Simulation summary

compound  symmetry  case  method  remark  theoretical widest gap near the Fermi level [eV]
Pb3Bi2S6  P-1  neutral Va_S center (site 7 of 7), 44-atom cell  PBEsol  doubtful  0.229